DFT results

TaHfN glass (atomic ratio Ta:Hf:N = 60:35:5)
functional: DFT-r2SCAN
remark: a learned potential made the glass
density: 14.837 g/cm³
mean coordination: 12.241
mean bond length: 3.015 Å
formation energy: 0.034 eV/atom

Al23.5Si11.9Ti1.9O62.8 glass
functional: r²SCAN+rVV10
remark: a learned potential made the glass
density: 2.84 g/cm³

CoFeBP glass (atomic ratio Co:Fe:B:P = 39:34:22:5)
functional: DFT-r2SCAN
remark: a learned potential made the glass
density: 7.64 g/cm³

Al16.9Si12.7P5.6O64.8 glass
functional: r²SCAN+rVV10
remark: a learned potential made the glass
density: 2.53 g/cm³

GeS glass (atomic ratio Ge:S = 45:55)
functional: r²SCAN+rVV10
remark: a learned potential made the glass
density: 3.41 g/cm³

AsTeSe glass (atomic ratio As:Te:Se = 25:21:54)
functional: r²SCAN+rVV10
remark: a learned potential made the glass
density: 4.79 g/cm³

Si23.1Zn15.4O61.5 glass
functional: r²SCAN+rVV10
remark: a learned potential made the glass
density: 3.23 g/cm³

GeSbSe glass (atomic ratio Ge:Sb:Se = 38:29:33)
functional: r²SCAN+rVV10
remark: a learned potential made the glass
density: 5.32 g/cm³

Si37Ca2.4O29.1N31.5 glass
functional: r²SCAN+rVV10
remark: a learned potential made the glass
density: 2.83 g/cm³

MoNiCoB glass (atomic ratio Mo:Ni:Co:B = 55:17:11:17)
functional: DFT-r2SCAN
remark: a learned potential made the glass
density: 9.29 g/cm³

amorphous Ti66Ga34 oxide
functional: r²SCAN+rVV10
remark: a learned potential made the glass
density: 4.321 g/cm³
Young's modulus: 119.239 GPa
mean coordination of the cations: 5.313
mean bond length: 1.929 Å
formation energy: -2.894 eV/atom

Al24.7Si12.7O62.5 glass
functional: a learned potential
density: 2.665 g/cm³
number density: 79.235 atoms/nm³
mean coordination of the cations: 4.260